When PbSeO3 (P21/c, monoclinic) is calculated with PBE, the net magnetization is 0.00 Bohr magnetons per atom.
We ran PBE on Rb3Ca2H6 (I4/mmm) and found that its net magnetization is 0.08 Bohr magnetons per atom.
When Fe4O5F (P1, triclinic) is calculated with r²SCAN+U, the net magnetization is 0.10 Bohr magnetons per atom.
We ran PBE on Cr6GeSe (Pm-3, cubic) and found that its net magnetization is 0.00 Bohr magnetons per atom.
We ran PBE on anti-NiAs-type MoH and found that its net magnetization is 0.00 Bohr magnetons per atom.
When SrGe(BO3)2 (P21/c, monoclinic) is calculated with PBE0, the net magnetization is 0.00 Bohr magnetons per atom.
When Cs2NaBr3 (Pmmm) is calculated with r²SCAN+rVV10, the net magnetization is 0.00 Bohr magnetons per atom.
When Mg4Hg2CdF12 (P-31m, trigonal) is calculated with r2SCAN, the net magnetization is 0.00 Bohr magnetons per atom.
When UZr2B6 (P6/mmm, hexagonal) is calculated with PBE, the net magnetization is 0.00 Bohr magnetons per atom.
When TiGe2O6 (Pbcn) is calculated with r2SCAN, the net magnetization is 0.00 Bohr magnetons per atom.
When Ce2PtAs2 (P63/mmc) is calculated with r2SCAN, the net magnetization is 0.00 Bohr magnetons per atom.
When LiNiFeF6 (P42nm, tetragonal) is calculated with PBE, the net magnetization is 0.33 Bohr magnetons per atom.
When Th7Os3 (P63mc) is calculated with r2SCAN, the net magnetization is 0.00 Bohr magnetons per atom.
When EuIrGaSn (Amm2) is calculated with LDA, the net magnetization is 1.72 Bohr magnetons per atom.
When SrFeO4 (I41/amd) is calculated with r²SCAN+U, the net magnetization is 0.00 Bohr magnetons per atom.
When KNa2Au3As2 (R-3m) is calculated with r2SCAN, the net magnetization is 0.00 Bohr magnetons per atom.
When InGaS2 (P2/m, monoclinic) is calculated with r2SCAN, the net magnetization is 0.00 Bohr magnetons per atom.
We ran r²SCAN+rVV10 on Ca3AsI3 (I4132) and found that its net magnetization is 0.00 Bohr magnetons per atom.
We ran r2SCAN on ThCr2Si2-type SrPd2Sb2 and found that its net magnetization is 0.00 Bohr magnetons per atom.
When Fe2O3 (R-3, rhombohedral) is calculated with r2SCAN, the net magnetization is 1.00 Bohr magnetons per atom. In the lab, Fe2O3 (γ (spinel structure), Fd-3m) shows a saturation moment per atom of 0.472 μB (1.3 to 4.2 K, ballistic magnetisation).
We ran r2SCAN on Ni3Pb2Se2 shandite and found that its net magnetization is 0.05 Bohr magnetons per atom.
We ran r2SCAN on TiTcSi (Pnma, orthorhombic) and found that its net magnetization is 0.00 Bohr magnetons per atom.
When LuMnSi2 (Cmcm, orthorhombic) is calculated with r2SCAN, the net magnetization is 0.53 Bohr magnetons per atom.
When Sc3Pd4 (R-3, rhombohedral) is calculated with r2SCAN, the net magnetization is 0.00 Bohr magnetons per atom.
We ran r2SCAN on Zr4Rh7Ge6 (Im-3m, cubic) and found that its net magnetization is 0.00 Bohr magnetons per atom.
When NbMoB4 (P6/mmm, hexagonal) is calculated with PBE, the net magnetization is 0.00 Bohr magnetons per atom.
When GdPtAs (P63mc, hexagonal) is calculated with r2SCAN, the net magnetization is 2.36 Bohr magnetons per atom.
When Cs2NiGaO4 (I-4, tetragonal) is calculated with r²SCAN+U, the net magnetization is 0.00 Bohr magnetons per atom.
We ran r2SCAN on ThMn2Si2 (I4/mmm, tetragonal) and found that its net magnetization is 0.00 Bohr magnetons per atom.
When Gd2LuH3S3 (P-6m2) is calculated with r2SCAN, the net magnetization is 0.00 Bohr magnetons per atom.
When Fe(OH)Cl2·H2O (P1) is calculated with r²SCAN+rVV10, the net magnetization is 0.00 Bohr magnetons per atom.
When K2Se3 (Cmc21, orthorhombic) is calculated with HSEsol, the net magnetization is 0.00 Bohr magnetons per atom.